- TiNbInC (P-6m2), B substituting for C, 1 in 8: r²SCAN density of states within about 0.4 eV of the Fermi level 0.374 states/eV per atom
- WGeSi (Fmm2), neutral Si-on-Ge antisite (next to 1 Ge, 4 Si and 5 W), 27-atom cell: r²SCAN density of states within about 0.4 eV of the Fermi level 0.160 states/eV per atom
- AuGaAl (I$\bar{4}$m2), at a (001) biaxial strain of +4.5%: SCAN density of states within about 0.4 eV of the Fermi level 0.288 states/eV per atom
- C14 ScOs$_{2}$, Ti$_\text{Sc}$, 1-in-12 replacement: r²SCAN+SOC density of states within about 0.4 eV of the Fermi level 0.841 states/eV per atom
- R8 germanium, As$_\text{Ge}$ (site 1 of 2), 1-in-32 replacement: GFN1-xTB (tight binding) density of states within about 0.4 eV of the Fermi level 0.194 states/eV per atom
- YTaSi$_{2}$ (Pmc2$_{1}$), Hf$_\text{Ta}$, 25% Hf substitution: LDA+SOC density of states within about 0.4 eV of the Fermi level 0.369 states/eV per atom
- Sn$_{2}$Si$_{3}$C$_{4}$Ge (Cm), Ge$_\text{Si}^{0}$ (next to 2 C), supercell size: 30 atoms: optB88-vdW density of states within about 0.4 eV of the Fermi level 0.090 states/eV per atom
- MoRu$_{3}$Si$_{4}$ (P$\bar{6}$m2): PBE density of states within about 0.4 eV of the Fermi level 0.524 states/eV per atom
- PtTe (R$\bar{3}$m): PBE density of states within about 0.4 eV of the Fermi level 0.457 states/eV per atom
- face-centered cubic gold: TPSS density of states within about 0.4 eV of the Fermi level 0.302 states/eV per atom
- β-gold monoselenide, Hg$_\text{Au}$ (4-fold site), 1-in-16 replacement: PBE+D3(BJ) density of states within about 0.4 eV of the Fermi level 0.233 states/eV per atom
- ThPd (Pnma), Au$_\text{Pd}$, 1-in-16 replacement: r²SCAN density of states within about 0.4 eV of the Fermi level 0.831 states/eV per atom
- Ti2CGe MAX phase (P63/mmc), Si substituting for C, 25% Si: rSCAN density of states within about 0.4 eV of the Fermi level 0.512 states/eV per atom
- Ni$_{3}$Au$_{2}$Cd$_{3}$ (Pmmm), V$_\text{Au}^{0}$ (next to 4 Cd and 8 Ni), supercell size: 32 atoms: PBE density of states within about 0.4 eV of the Fermi level 0.653 states/eV per atom
- TaWS$_{3}$Se (P3m1): r²SCAN+D3(BJ) (remark: doubtful) density of states within about 0.4 eV of the Fermi level 0.332 states/eV per atom
- Tc$_{2}$Al (I4/mmm), H$_\text{i}^{0}$, supercell size: 27 atoms: PBE density of states within about 0.4 eV of the Fermi level 0.459 states/eV per atom
- YAuSn (P6$_{3}$mc), Cd$_\text{Au}$, 25% Cd substitution: r²SCAN density of states within about 0.4 eV of the Fermi level 0.301 states/eV per atom
- HfNb3C4 (R-3m), neutral Nb vacancy (site 1 of 2), 32-atom cell: PBEsol density of states within about 0.4 eV of the Fermi level 0.305 states/eV per atom
- LuFeGaO$_{4}$ (R3m), Fe$_\text{Lu}^{0}$, supercell size: 28 atoms: PBE (remark: doubtful) density of states within about 0.4 eV of the Fermi level 0.414 states/eV per atom, spin polarisation near the Fermi level -98.85 %
- W2MoSi6 (C2/m), Al substituting for Si (next to 3 Mo, 5 Si and 2 W), 1 in 18: PBE density of states within about 0.4 eV of the Fermi level 0.171 states/eV per atom
- Ni$_{2}$Si (dinickel silicide) (Pnma), V$_\text{Si}^{0}$, supercell size: 24 atoms: MS2 density of states within about 0.4 eV of the Fermi level 0.474 states/eV per atom
- TaRe (Cmmm), V$_\text{Ta}^{0}$, supercell size: 32 atoms: r²SCAN density of states within about 0.4 eV of the Fermi level 0.528 states/eV per atom
- Mn$_{3}$Au$_{3}$Sn$_{2}$ (Amm2): AM05 density of states within about 0.4 eV of the Fermi level 0.705 states/eV per atom, spin polarisation near the Fermi level -47.21 %, largest spin moment on one atom 3.693 μB
- Hf4Sc2FeSb2 (Amm2): PBEsol density of states within about 0.4 eV of the Fermi level 0.858 states/eV per atom, energy of mixing from Sc6FeSb2 and Hf6FeSb2 in the P-62m structure 62.92 meV/atom
- Nb$_{5}$C$_{2}$N$_{3}$ (P$\bar{6}$m2), N$_\text{C}^{0}$, supercell size: 40 atoms: PBEsol density of states within about 0.4 eV of the Fermi level 0.396 states/eV per atom
- In$_{4}$NSb$_{3}$ (Amm2): PBE density of states within about 0.4 eV of the Fermi level 0.303 states/eV per atom
- MgCuAl2 (Cmcm): PBE+D4 density of states within about 0.4 eV of the Fermi level 0.257 states/eV per atom
- Si$_{2}$CGe (P3m1), C$_\text{Si}^{0}$ (3-fold site), supercell size: 36 atoms: rev-vdW-DF2 density of states within about 0.4 eV of the Fermi level 0.233 states/eV per atom
- Ti$_{2}$BSn (P6$_{3}$/mmc), Ti$_\text{i}^{0}$, supercell size: 32 atoms: PBE density of states within about 0.4 eV of the Fermi level 0.456 states/eV per atom
- TiTaN$_{2}$ (P$\bar{3}$m1): r²SCAN+SOC density of states within about 0.4 eV of the Fermi level 0.536 states/eV per atom
- VSnS2Se2, sheet: PBE density of states within about 0.4 eV of the Fermi level 0.556 states/eV per atom, spin polarisation near the Fermi level 53.09 %, largest spin moment on one atom 0.985 μB
- PtPdGeSi (Pmn2$_{1}$), V$_\text{Pd}^{0}$, supercell size: 32 atoms: PBE density of states within about 0.4 eV of the Fermi level 0.277 states/eV per atom